Simulation summary

* La replacing Si in a stack of amorphous HfO<sub>2</sub> and amorphous SiO<sub>2</sub> between TiN(001) electrodes, O excess 1.7 nm⁻², 3.5 Å from the electrode's outer plane at interface 2 (with the amorphous SiO2), in the amorphous SiO2, at a site bonded to 4 O, 8.6×10¹³ per cm²: r²SCAN (remark: one site in one model; the defect moves or rebonds away from this site; includes another atom's leaving its site) number of Bader electrons that the electrode gains from the defect -0.37, length of the La atom's shortest bond, to O 2.160 Å, Bader charge of the La atom 2.22 e
* gaseous BBr2(SH), name: dibromo(sulfanyl)borane: binary-encounter-Bethe (BEB) theory on G0W0 levels//ωB97X-D3(BJ) (remark: not checked against measurements) electron energy at the peak of the ionization cross section 62 eV
* rutile TiO2 in P42/mnm, Pd on Ti's site, charge +1, spin 1/2, about C1 symmetry, nucleus: Ti with 6 O at 1.80 to 2.16 Å, 2.16 Å from the atom with the most spin: HSE06 (remark: hardly checked against measurements for such a metal; a lower, rearranged state exists) isotropic ⁴⁷Ti hyperfine coupling a 2.67 MHz, axial ⁴⁷Ti hyperfine coupling b (A∥ = a + 2b) -0.17 MHz
* InAl<sub>3</sub>P<sub>4</sub> in P-43m, C substitutional on Al (C<sub>Al</sub>), atomically ordered alloy: DD-RSH-CAM (remark: this method missed its lab check on levels) emission width at 300 K (hole capture at charge 0) 0.53 eV
* theta-Al2O3 in C2/m, Hf on Al's site next to Si on Al's site, charge -1, spin 1/2, on the Al site with 4 O at a mean 1.77 Å and the Al site with 6 O at a mean 1.93 Å, about Cs symmetry, nucleus: Al with 6 O at 1.82 to 2.03 Å, 4.59 Å from the atom with the most spin: HSE06 quadrupole coupling eQVzz/h of ²⁷Al -5.74 MHz, field-gradient asymmetry η 0.79, net spin on the atom (in its Voronoi cell) 0.009 electrons, net s spin on the atom (in its PAW sphere) 0.004 electrons, net p spin on the atom (in its PAW sphere) 0.004 electrons, net d spin on the atom (in its PAW sphere) 0.001 electrons
* Al(CH3)3 adsorbed on Rh(111) precovered with 1.3 acac per nm², 1.57 nm² cell, acac: acetylacetonate: rev-vdW-DF2 net Bader charge on the adsorbate 0.80 e, work function change on adsorption -0.23 eV, highest harmonic wavenumber of the adsorbate 3016 cm-1
* an O vacancy holding one H in amorphous In-Ga-Sn oxide (In:Ga:Sn = 4:1:1), Fermi level at the conduction band minimum, against ½O2 and ½H2: HSE06 (relaxed in HSE06) (remark: a learned potential made the glass; not checked against measurements) standard deviation over sites of the formation energy (charge +1) 0.37 eV
* amorphous In-Ga oxide (In:Ga = 2:1), O atom (neighbours Ga at 2.13 Å (which has 6 O), In at 2.14 Å (6 O), In at 2.18 Å (7 O), In at 2.23 Å (6 O)), defect-free, quenched sample 2, 1 eV broadening, energy scale calibrated to ZnO's measured peak: r²SCAN with half a core hole (remark: such values missed their lab check; a learned potential made the glass) onset of the O K-edge absorption (where the cross-section reaches 0.25 Mb) 531.54 eV, centroid of the O K-edge absorption (over 528 to 548 eV) 538.60 eV, peak energy of the O K-edge absorption (1st of 2 peaks) 533.7 eV, peak energy of the O K-edge absorption (2nd of 2 peaks) 540.6 eV
* amorphous indium zinc oxide with an atomic In:Zn ratio of 1:5, Zn atom (neighbours O at 1.87, 1.93 and 2.15 Å; H at 1.76 Å; nearest metal Zn at 2.58 Å; 1.76 Å from the defect) at an O vacancy holding one H (charge -1; as H on metal; the missing O was bonded to 4 Zn; nearest metals Zn at 1.9 Å, Zn at 1.9 Å, Zn at 2.0 Å, Zn at 2.5 Å and In at 3.0 Å): r²SCAN ΔSCF (remark: not checked against measurements; a learned potential made the glass; it may ionize in a larger cell; metals trap two of the electrons, and in HSE06 such forms are almost never as stable as charge +1; without the cell's charged background, about 0.2 eV higher per unit of positive charge) core-level Zn 2p binding-energy shift (relative to its element's mean in the defect-free film) 0.51 eV
* amorphous multicomponent oxide with In, Ga and Zn cations in a mole ratio of 1:1:2, Zn atom (neighbours O at 1.86, 1.87 and 1.97 Å; nearest metal Ga at 2.89 Å; 2.34 Å from the defect) at an O vacancy (charge +1; the missing O was bonded to 2 Ga and 1 Zn; nearest metals Ga at 1.9 Å, Zn at 2.3 Å, Ga at 2.4 Å, Zn at 3.1 Å and Ga at 3.5 Å): HSE06 on r²SCAN geometries (remark: a learned potential made the glass; this form is never the stable one in HSE06) net s spin on the atom (in its PAW sphere) 0.011 electrons, net p spin on the atom (in its PAW sphere) 0.027 electrons, net d spin on the atom (in its PAW sphere) 0.021 electrons
* IrAl in Pm-3m, randomly placed Mg atoms on Al sites, 25.0 per 100 lattice sites, or 50% of the Al sites: LDA on PBEsol geometries density of states at the Fermi level 0.25 states/(eV atom)
* rhombohedral LaAlO<sub>3</sub>, interstitial C diffusion, path: the lowest for long-range travel, charge -2: r²SCAN (remark: rough, as the host's stress is far from linear; a rival form or path lies close; not checked against measurements) migration volume (positive if pressure raises the barrier) 4.5 Å³, slope of the migration barrier with tensile biaxial strain in the (001) plane -113 meV/%, slope of the migration barrier with tensile strain under uniaxial stress along [100] (minimum over orientations) -174 meV/%, slope of the migration barrier with tensile strain under uniaxial stress along [100] (maximum over orientations) 64 meV/%
* HfZrO4 in Pc, Al on Zr's site next to F on O's site, polar orthorhombic phase, Hf and Zr in alternate (001) planes, charge -1, spin 1/2, on the O site with 1 Hf and 2 Zr at a mean 2.11 Å, about C1 symmetry, nucleus: Hf with 7 O at 2.05 to 2.28 Å, 3.29 Å from the atom with the most spin: HSE06 net spin on the atom (in its Voronoi cell) 0.105 electrons, net p spin on the atom (in its PAW sphere) 0.002 electrons, net d spin on the atom (in its PAW sphere) 0.082 electrons
* amorphous multicomponent oxide with In, Ga and Zn cations in a mole ratio of 3:2:1, O atom (bonded to 2 In, 1 Ga and 1 Zn; 3.76 Å from the defect) at interstitial H (charge -1; as a hydroxyl; nearest metals Ga at 2.4 Å, In at 2.7 Å, Ga at 2.8 Å, Ga at 3.0 Å and Ga at 3.0 Å): LAK on r²SCAN geometries (remark: such values missed their lab check; a learned potential made the glass; metals trap two of the electrons, and in HSE06 such forms are almost never as stable as charge +1) quadrupole coupling C_Q of ¹⁷O 2.49 MHz
* single Cd atom on Se-deficient freestanding monolayer GaSe, one Se atom removed from the top surface, landing site when arriving from above: r²SCAN+rVV10 Bader charge of Cd 0.03 e, Hirshfeld moment of Cd 0.00 μB, net spin moment 0.0 μB, shortest Cd-Ga distance 3.79 Å
* GaAs, vacant As site neighboring a Zn substitutional on Ga (Va<sub>As</sub>–Zn<sub>Ga</sub>), charge +1, spin 1/2, about Cs symmetry, nucleus: As with 4 Ga at 2.45 to 2.46 Å, 6.19 Å from the atom with the most spin: DD-PBE0 on HSE06 geometries (remark: this charge is never the stable one; the isotropic part lacks core polarization) isotropic ⁷⁵As hyperfine coupling a 26.8 MHz, axial ⁷⁵As hyperfine coupling b (A∥ = a + 2b) 4.38 MHz
* Zr(N(CH3)2)3Cp adsorbed on Al-terminated D023-ZrAl3(110): rev-vdW-DF2 (remark: this method missed its lab check on binding energies) harmonic free energy of adsorption at 10 Pa (200 °C) 0.13 eV, harmonic free energy of adsorption at 10 Pa (300 °C) 0.48 eV, harmonic free energy of adsorption at 10 Pa (400 °C) 0.83 eV
* amorphous gallium zinc oxide with an atomic Ga:Zn ratio of 1:2, Ga atom (bonded to 4 O at 1.82 to 1.86 Å) (the lower in coupling of 2 such), melt-quench model no. 3, without defects: r²SCAN with semicore states (remark: such values missed their lab check; a learned potential made the glass) quadrupole coupling C_Q of ⁷¹Ga -9.3 MHz
* one H₂O impurity, intact or dissociated to a hydroxyl pair, in a-Ga-Zn-O (Ga:Zn = 1:1), relative to water vapour, E<sub>F</sub> at the CBM: HSE06 (relaxed in HSE06) (remark: a learned potential made the glass; not checked against measurements, and a related check on crystals missed; without dispersion) standard deviation over sites beside voids of the formation energy (charge 0, as two hydroxyls) 0.44 eV, standard deviation over sites beside voids of the formation energy (charge 0, as a whole molecule) 0.21 eV
* amorphous In-Zn oxide (In:Zn = 2:1), O atom (neighbours In at 2.14 Å (which has 5 O), In at 2.16 Å (5 O), In at 2.30 Å (6 O), In at 2.33 Å (6 O)), defect-free, quenched sample 7, 1 eV broadening, energy scale calibrated to ZnO's measured peak: r²SCAN with a full core hole (remark: not checked against measurements; a learned potential made the glass) peak cross-section of the O K-edge absorption (1st of 3 peaks) 1.14 Mb, peak cross-section of the O K-edge absorption (2nd of 3 peaks) 0.72 Mb, peak cross-section of the O K-edge absorption (3rd of 3 peaks) 0.70 Mb
* gaseous Se(SiH3)2, name: bis(silyl)selenium: binary-encounter-Bethe (BEB) theory on Hartree-Fock orbitals with an ωB97M-V threshold (remark: this method missed its lab check) peak total electron-impact ionization cross section 12.8 Å²
* adsorbate-free Ru(0001), band of the Ru-C stretch of CH bonded to two C and Ru (mixed with the skeletal bend at CH bonded to two C and Ru; one mode per cell) at the reacting site after the step C5H5* → C5H4* + H* (earlier: Cp is adsorbed alone), A<sub>cell</sub> = 1.0 nm²: r²SCAN+rVV10 (remark: such values missed their lab check in r2SCAN+rVV10; the product may have lower forms) harmonic wavenumber 382 cm-1, harmonic wavenumber with D in place of H 367 cm-1
* ZrB2 in P6/mmm, Os on B's site: RPBE on r²SCAN geometries (remark: not checked against measurements; may not be converged with the cell's size) solution energy (against bulk Os and bulk B) 6.26 eV
* ligand-exchange equilibrium [TiO(H<sub>2</sub>O)<sub>5</sub>]²⁺ + C<sub>2</sub>H<sub>6</sub>O<sub>2</sub> ⇌ [TiO(C<sub>2</sub>H<sub>6</sub>O<sub>2</sub>)(H<sub>2</sub>O)<sub>3</sub>]²⁺ + 2 H<sub>2</sub>O in water, ligand, in any protonation state: ethylene glycol: ωB97M-V/C-PCM//B3LYP-D4 with no outer waters (remark: not checked against measurements, and ωB97M-V/SMD's mean absolute error on binding constants is 9.3 log units) log10 of the equilibrium constant at 25 °C 1.8